- solution-phase equilibrium [Sn(C3H3O4)(H2O)3]⁺ ⇄ [Sn(C3H2O4)(H2O)2] + H⁺ + H2O (solvent: water), ligand, in any protonation state: malonate: r²SCAN-D4/SMD//B3LYP-D4 with 12 explicit outer waters (remark: the same calculation in ωB97M-V/SMD missed its lab check; the method's mean absolute error on like measurements is 2.6 log units) pKa value at 25 °C 1.8
- aqueous [Mg(HSO4)(H2O)5]⁺, octahedral, singlet, ligand bound by 1 sulfuryl O, protonated at sulfuryl O; ligand, in any protonation state: sulfate: ωB97M-V/SMD//B3LYP-D4 with 12 explicit outer waters summed IAO partial charge of the outer waters 0.47 e
- alpha-quartz SiO2, complex formed by a substitutional Ge impurity at the Si site and a substitutional Zr impurity at the Si site, charge -1, spin 1/2, about C1 symmetry, nucleus: Zr with 5 O at 1.92 to 2.57 Å, part of the defect, 3.15 Å from the atom with the most spin: DFT-HSE06 (remark: a lower, rearranged state exists) quadrupole interaction constant eQV_zz/h for zirconium-91 70.9 MHz, electric field gradient asymmetry parameter 0.33, Voronoi spin population of the atom 0.002 electrons, spin-up minus spin-down s occupation in the atom's PAW sphere 0.001 electrons, d-orbital spin population in the atom's PAW sphere 0.001 electrons
- α-Al2O3 (space group R-3c), C on O's site next to Si on Al's site, charge +1, spin 1, about C1 symmetry, nucleus: O with 4 Al at 1.85 to 2.03 Å, 2.58 Å from the atom with the most spin: PBEsol on HSE06 geometries a_iso(¹⁷O) -15.3 MHz, ¹⁷O dipolar hyperfine coupling T (A∥ = a_iso + 2T) -6.14 MHz, ¹⁷O NQCC 2.45 MHz, Voronoi spin population of the atom 0.077 electrons
- amorphous In-Ga-O with In:Ga = 2:1, O atom (bonded to 3 In; 3.62 Å from the defect) at an O vacancy (charge +2; the missing O was bonded to 2 In and 1 Ga; nearest metals Ga at 2.1 Å, In at 2.3 Å, In at 2.4 Å, In at 3.4 Å and In at 3.6 Å): DFT-r2SCAN (remark: such values missed their lab check; a learned potential made the glass) ¹⁷O quadrupole coupling C_Q (eQV_zz/h) 5.65 MHz, quadrupolar asymmetry parameter ηQ 0.59
- wurtzite AlN, complex formed by a substitutional Mg impurity at the Al site and a substitutional Si impurity at the Al site, charge +1, spin 1/2, about C1 symmetry, nucleus: Al with 4 N at 1.86 to 1.91 Å, 1.91 Å from the atom with the most spin: DFT-HSE06 (remark: the isotropic part lacks core polarization) isotropic hyperfine parameter a for ²⁷Al -26.2 MHz, axial part b of the aluminum-27 hyperfine interaction (A∥ = A_iso + 2b) 1.02 MHz
- hydroxylated monoclinic HfO2(-111) with 2.3 singly coordinated and 2.3 bridging OH per nm², after OH-for-Cl exchange at 4.6 per nm², one impact of a neutral 25 eV Ar atom, incident at 0° to the surface normal, trajectory 0.71 Å from Cl (height 1.5 Å above the top) and 0.86 Å from Hf (depth 0.8 Å below the top), 0 K slab: DFT-r2SCAN (remark: not checked against measurements; an atom too slow to escape was removed all the same; one trajectory, not a mean) residual energy change ΔE (relaxed slab and departed species at rest minus unperturbed slab and free projectile) 5.21 eV
- Ir(111)-(2×2)-O (θ = 1/4, fcc sites), Br atom (bonded to Si) of intact adsorbed SiBr4, θ = 0.98 nm⁻²: r²SCAN ΔSCF on r²SCAN+rVV10 geometries (remark: not checked against measurements; at best metastable, as a reacted form is lower) Br 3d5/2 binding energy shift relative to Br bonded to Si in gas-phase SiBr4 (work function of the adsorbate-free surface added) -1.92 eV, Br 3d5/2 BE shift, initial-state part (adsorbate-free surface WF added, reference: Br bonded to Si in gas-phase SiBr4) 0.04 eV, Br 3d5/2 BE shift due to final-state effects, referenced to Br bound to Si in SiBr4 vapor (WF of the adsorbate-free surface added to the BE) -1.96 eV